Computed values

We ran optB88-vdW//rev-vdW-DF2 on Mo(cyclo[CCHCHCHCH])(CO)2(NO) on Mo(110) (remark: the same calculation in rev-vdW-DF2 missed its lab check; a ligand is bound by another atom than usual; some starts fell apart, so it may be short-lived) and found that its ΔEf (vs. Mo(s), CH4(g), H2O(g), NH3(g), H2(g)) is 6.03 eV.
When the reaction Co(CO)3(NO) → Co(CO)2(NO)* + CO on methylated amorphous SiO2 with 2.8 × 10¹⁴ Si-CH3/cm² and 1.4 × 10¹⁴ OH/cm² (SiOCH model) (in-plane cell area 1.45 nm², pressure of the gas 10 Pa) is calculated with transition-state theory on r²SCAN+rVV10 (remark: this method missed its lab check on sticking probabilities; one patch of a glass that a learned potential made; the slab may have a lower form), the log10(net TOF / s⁻¹) at 150 °C, without competing reactions is -12.3, the log10(net TOF / s⁻¹) at 250 °C, without competing reactions is -9.9, the log10(net TOF / s⁻¹) at 350 °C, without competing reactions is -8.2 and the log10(net TOF / s⁻¹) at 450 °C, without competing reactions is -7.0.
We ran DD-RSH-CAM on Se on As's site in zinc-blende GaAs [F-43m] (remark: this method missed its lab check) and found that its most positive stable charge is 1 e and its lowest stable charge state q is 0.00 e.
When gallium on the silicon sublattice at the Si core of a basal 30° Shockley partial in hexagonal SiC [P6_3mc] (4H polytype, Burgers vector 1/3⟨1-100⟩, line along ⟨11-20⟩, glide plane (0001), core structure: glide set, with its core atoms paired along the line, one defect per 12.3 Å of line) is calculated with HSE06 on r²SCAN geometries (remark: not checked against measurements), the ground-state charge of the core-segregated defect with EF at the middle of the band gap is -1 e, the equilibrium charge state q in the bulk for EF = E_VBM + Eg/2 is -1 e, the (+1/-1) transition level above the bulk valence band maximum for the defect at the dislocation core is 1.48 eV and the charge transition level ε(0/-1) in the bulk, relative to the VBM is 0.17 eV.